PBEsol run on BaPtAl2 (#63), neutral aluminum on the platinum site (AlPt), 32-atom supercell finished: density of states N(E) averaged over approximately EF ± 0.4 eV = 0.525 states/eV per atom
HSE06 run on Pd3In (#221), chromium-for-indium substitution (CrIn), substituted fraction x = 1/8 finished: density of states N(E) averaged over approximately EF ± 0.4 eV = 0.538 states/eV per atom, spin polarisation near the Fermi level = 8.82 %, max. atomic spin moment ms = 3.774 Bohr magnetons
r2SCAN run on PdAuIn2 (P4/mmm) (remark: doubtful) finished: density of states N(E) averaged over approximately EF ± 0.4 eV = 0.254 states/eV per atom
PBEsol run on UPO4Cl (Cmcm), S substituting for Cl, 1 in 4 (remark: doubtful) finished: density of states N(E) averaged over approximately EF ± 0.4 eV = 0.783 states/eV per atom, spin polarisation near the Fermi level = 99.03 %
PBEsol run on TiHfCN (Pmm2), neutral Ti-on-Hf antisite (next to 2 C and 4 N), 32-atom cell finished: density of states N(E) averaged over approximately EF ± 0.4 eV = 0.290 states/eV per atom
PBEsol run on Ag3Cu2Al5 (#8), zinc-for-aluminum substitution (ZnAl) (next to 1 Ag, 6 Al and 5 Cu), substituted fraction x = 1/15 finished: density of states N(E) averaged over approximately EF ± 0.4 eV = 0.246 states/eV per atom
r2SCAN+SOC run on In8N3As5 (I-4m2), Sb substituting for As (site 2 of 2), 1 in 10 finished: density of states N(E) averaged over approximately EF ± 0.4 eV = 0.189 states/eV per atom
SOGGA run on PtNi5Sn2 (#139) finished: density of states N(E) averaged over approximately EF ± 0.4 eV = 0.771 states/eV per atom
HSE06 run on Y3AuZn2 (#164), cadmium-for-gold substitution (CdAu), substituted fraction x = 1/6 finished: density of states N(E) averaged over approximately EF ± 0.4 eV = 0.557 states/eV per atom
r2SCAN run on SiBi3O7 (P63), neutral O vacancy (1-fold site), 44-atom cell finished: density of states N(E) averaged over approximately EF ± 0.4 eV = 0.331 states/eV per atom
PBEsol run on ZrPd3Ge2 (#26), titanium-for-zirconium substitution (TiZr), substituted fraction x = 1/4 finished: density of states N(E) averaged over approximately EF ± 0.4 eV = 0.601 states/eV per atom
HSE06 run on Sc4SbS2 (P21/m) finished: density of states N(E) averaged over approximately EF ± 0.4 eV = 0.404 states/eV per atom
r2SCAN run on Eu2Sn2O7 (Fd-3m) finished: density of states N(E) averaged over approximately EF ± 0.4 eV = 0.194 states/eV per atom, spin polarisation near the Fermi level = 98.03 %, max. atomic spin moment ms = 6.053 Bohr magnetons
AM05 run on CoPdAs6 (#12), neutral vacancy on the palladium sublattice (VPd), 32-atom supercell finished: density of states N(E) averaged over approximately EF ± 0.4 eV = 0.347 states/eV per atom
LDA run on TaW3Se8 (#25), neutral tantalum on the tungsten site (TaW) (site 3 of 3), 24-atom supercell finished: density of states N(E) averaged over approximately EF ± 0.4 eV = 0.443 states/eV per atom
r2SCAN run on Nb6WZn (I4/mmm), Cu substituting for Zn, 1 in 4 finished: density of states N(E) averaged over approximately EF ± 0.4 eV = 0.958 states/eV per atom